DFT results

Compound & Symmetry & Case & Method & Remark & Result \\
\hline
In7GaSb8 & P-4m2 & -0.8% uniaxial strain along [110] & r2SCAN & - & ΔE vs. the undeformed cell 0.220 meV/atom; σ (uniaxial, tension positive) -0.283 GPa \\
Al2GaP2As & I4mm & +1% biaxial strain in the (110) plane & GFN1-xTB (tight binding) & - & ΔE vs. the undeformed cell 2.094 meV/atom; ⟨σ$_{∥}$⟩ (tension positive) 1.795 GPa \\
BaSr$_{2}$Ti$_{3}$O$_{9}$ & P4/mmm & +1% biaxial strain in the (100) plane & MACE-MPA-0 (machine-learned potential) & - & ΔE vs. the undeformed cell 2.511 meV/atom; ⟨σ$_{∥}$⟩ (tension positive) 3.143 GPa \\
gray As & - & -2.4% biaxial strain in the (0001) plane & r2SCAN+rVV10 & - & ΔE vs. the undeformed cell 7.066 meV/atom; ⟨σ$_{∥}$⟩ (tension positive) -1.807 GPa \\
Mn$_{4}$Ru$_{8}$SbAs$_{3}$ & Pm$\bar{3}$m & -2.25% uniaxial strain along [001] & PET-OMat-S (machine-learned potential) & - & ΔE vs. the undeformed cell 4.111 meV/atom; σ (uniaxial, tension positive) -4.191 GPa \\
NbP2 & C2/m & +1% biaxial strain in the (001) plane & HSE06 & doubtful: the cell isn't fully relaxed & ΔE vs. the undeformed cell 3.223 meV/atom; ⟨σ$_{∥}$⟩ (tension positive) 3.629 GPa \\
SiGe$_{4}$C$_{3}$ & I$\bar{4}$2m & +3% biaxial strain in the (100) plane & PBEsol & - & ΔE vs. the undeformed cell 19.97 meV/atom; ⟨σ$_{∥}$⟩ (tension positive) 7.390 GPa \\
PbGeTe$_{6}$ & P4/mmm & +1.6% biaxial strain in the (110) plane & MACE-MPA-0 (machine-learned potential) & - & ΔE vs. the undeformed cell 3.248 meV/atom; ⟨σ$_{∥}$⟩ (tension positive) 0.997 GPa \\
Be3Hg3SeTe5 & P3m1 & +2% uniaxial strain along [0001], other dimensions held & r2SCAN & - & ΔE vs. the undeformed cell 3.657 meV/atom; σ (uniaxial, tension positive) 2.130 GPa \\
Fe$_{2}$Si & P$\bar{3}$m1 & +1.6% uniaxial strain along [0001], other dimensions held & SevenNet-l3i5 (machine-learned potential) & - & ΔE vs. the undeformed cell 3.311 meV/atom; σ (uniaxial, tension positive) 5.997 GPa \\
CuFeBr$_{2}$I$_{2}$ & P1 & -1% biaxial strain in the (001) plane & MACE-MPA-0 (machine-learned potential) & - & ΔE vs. the undeformed cell 0.162 meV/atom; ⟨σ$_{∥}$⟩ (tension positive) -0.068 GPa \\
L10 NbIr & - & +2% uniaxial strain along [001] & r2SCAN & doubtful & ΔE vs. the undeformed cell 6.370 meV/atom \\
alpha-quartz GeO$_{2}$ & - & +1.5% uniaxial strain along [1-100], other dimensions held & rigid-ion Morse (force field) & - & ΔE vs. the undeformed cell 0.619 meV/atom; σ (uniaxial, tension positive) 0.819 GPa \\
InN & - & +2.25% biaxial strain in the (0001) plane, other dimensions held & PBEsol & doubtful: two programs disagree under PBEsol & ΔE vs. the undeformed cell 14.36 meV/atom \\
TiAu4 & I4/m & +2% biaxial strain in the (001) plane & r2SCAN & - & ΔE vs. the undeformed cell 3.256 meV/atom; ⟨σ$_{∥}$⟩ (tension positive) 1.477 GPa \\
MgTe & F$\bar{4}$3m & -0.5% biaxial strain in the (110) plane & PBEsol & - & ΔE vs. the undeformed cell 0.296 meV/atom; ⟨σ$_{∥}$⟩ (tension positive) -0.276 GPa \\
BaZnSb$_{2}$ & P4/nmm & +1.6% biaxial strain in the (001) plane & PET-OMAD-S (machine-learned potential) & - & ΔE vs. the undeformed cell 3.187 meV/atom; ⟨σ$_{∥}$⟩ (tension positive) 1.142 GPa \\
Rb$_{2}$HgF$_{6}$ & Fm$\bar{3}$m & -0.8% uniaxial strain along [001] & r2SCAN & - & ΔE vs. the undeformed cell -0.067 meV/atom; σ (uniaxial, tension positive) 0.035 GPa \\
Cd$_{6}$S$_{2}$Se$_{3}$Te & Cm & +0.8% biaxial strain in the (001) plane & LDA & - & ΔE vs. the undeformed cell 0.672 meV/atom; ⟨σ$_{∥}$⟩ (tension positive) 0.495 GPa \\
monoclinic ZrO$_{2}$ & P2$_{1}$/c & +6.75% shear strain between [100] and [010] & rigid-ion Morse (force field) & - & ΔE vs. the undeformed cell 28.70 meV/atom; shear stress σ$_{s}$ 11.45 GPa \\
L21-TiNi$_{2}$Al & - & +0.8% biaxial strain in the (001) plane & MEAM (force field) & - & ΔE vs. the undeformed cell 0.277 meV/atom; ⟨σ$_{∥}$⟩ (tension positive) 0.421 GPa \\
Cd$_{2}$Hg$_{2}$STe$_{3}$ & P3m1 & +1% biaxial strain in the (0001) plane & PBEsol & - & ΔE vs. the undeformed cell 1.457 meV/atom; ⟨σ$_{∥}$⟩ (tension positive) 0.724 GPa \\
Si$_{3}$Ge$_{6}$C & R3m & +2% uniaxial strain along [0001] & PET-OMat-S (machine-learned potential) & - & ΔE vs. the undeformed cell 3.880 meV/atom; σ (uniaxial, tension positive) 3.042 GPa \\
In2Ga4Te5Se & Cm & +3% biaxial strain in the (010) plane, other dimensions held & PET-MAD-S 1.6+D3(BJ) (machine-learned potential) & - & ΔE vs. the undeformed cell 8.350 meV/atom; ⟨σ$_{∥}$⟩ (tension positive) 1.339 GPa \\